{"formula": "tetragonal Ag4Mg3Y", "sg": "#123", "xc": "r2SCAN", "occupation n_4d per Y atom": 2.5, "Y 4d-band center vs. E_F (occupied states) [eV]": -2.03, "occupation n_4d per Ag atom": 9.8, "Ag 4d-band center vs. E_F (occupied states) [eV]": -5.27}
{"formula": "orthorhombic GaIr3Y4", "sg": "#25", "xc": "r2SCAN", "occupation n_4p per Ga atom": 2.3, "Ga 4p-band center vs. E_F (occupied states) [eV]": -2.39}
{"formula": "tetragonal AlAu4Ba2Sn3", "sg": "#115", "xc": "r2SCAN", "occupation n_5s per Sn atom": 1.6, "Sn 5s-band center vs. E_F (occupied states) [eV]": -7.38, "occupation n_5p per Sn atom": 3.2, "Sn 5p-band center vs. E_F (occupied states) [eV]": -2.82}
{"formula": "calciborite (calcium metaborate)", "xc": "r2SCAN", "occupation n_2p per B atom": 1.1, "VBM-referenced center of mass of the occupied B 2p partial DOS [eV]": -4.72, "occupation n_2p per O atom": 5.0, "VBM-referenced center of mass of the occupied O 2p partial DOS [eV]": -2.57}
{"formula": "triclinic C22H19NOSe", "sg": "#1", "xc": "r²SCAN+rVV10", "occupation n_2p per N atom": 2.9, "VBM-referenced center of mass of the occupied N 2p partial DOS [eV]": -5.83, "occupation n_4p per Se atom": 4.3, "VBM-referenced center of mass of the occupied Se 4p partial DOS [eV]": -1.15}
{"formula": "Y2(SO4)3", "sg": "Pbcn", "xc": "r2SCAN", "occupation n_4d per Y atom": 1.1, "VBM-referenced center of mass of the occupied Y 4d partial DOS [eV]": -4.02, "occupation n_3p per S atom": 1.2, "VBM-referenced center of mass of the occupied S 3p partial DOS [eV]": -6.07, "occupation n_2p per O atom": 4.9, "VBM-referenced center of mass of the occupied O 2p partial DOS [eV]": -2.67}
{"formula": "tetragonal CuGe2RhY", "sg": "#119", "xc": "r2SCAN", "occupation n_4s per Ge atom": 1.3, "Ge 4s-band center vs. E_F (occupied states) [eV]": -9.47, "occupation n_4p per Ge atom": 3.0, "Ge 4p-band center vs. E_F (occupied states) [eV]": -3.63}
{"formula": "monoclinic AuBi3", "sg": "#11", "xc": "r²SCAN+rVV10", "occupation n_5d per Au atom": 9.6, "Au 5d-band center vs. E_F (occupied states) [eV]": -5.05, "occupation n_6s per Bi atom": 1.9, "Bi 6s-band center vs. E_F (occupied states) [eV]": -10.95, "occupation n_6p per Bi atom": 3.1, "Bi 6p-band center vs. E_F (occupied states) [eV]": -2.96}
{"formula": "monoclinic Ag3YZn", "sg": "#11", "xc": "r2SCAN", "occupation n_4d per Y atom": 2.3, "Y 4d-band center vs. E_F (occupied states) [eV]": -2.13, "occupation n_4d per Ag atom": 9.8, "Ag 4d-band center vs. E_F (occupied states) [eV]": -5.03, "occupation n_3d per Zn atom": 10, "Zn 3d-band center vs. E_F (occupied states) [eV]": -7.53}
{"formula": "orthorhombic Co3Nb2Rh3", "sg": "#47", "xc": "r2SCAN", "occupation n_4d per Nb atom": 4.2, "Nb 4d-band center vs. E_F (occupied states) [eV]": -3.27, "occupation n_3d per Co atom": 7.7, "Co 3d-band center vs. E_F (occupied states) [eV]": -2.15, "occupation n_4d per Rh atom": 8.3, "Rh 4d-band center vs. E_F (occupied states) [eV]": -3.09}
{"formula": "monoclinic GaSr2Zn", "sg": "#11", "xc": "r2SCAN", "occupation n_3d per Zn atom": 10, "Zn 3d-band center vs. E_F (occupied states) [eV]": -7.35, "occupation n_4s per Ga atom": 1.7, "Ga 4s-band center vs. E_F (occupied states) [eV]": -5.84, "occupation n_4p per Ga atom": 3.6, "Ga 4p-band center vs. E_F (occupied states) [eV]": -1.31}
{"formula": "tetragonal CaLa2Sb2", "sg": "#127", "xc": "r²SCAN+rVV10", "occupation n_5p per Sb atom": 3.9, "Sb 5p-band center vs. E_F (occupied states) [eV]": -2.47}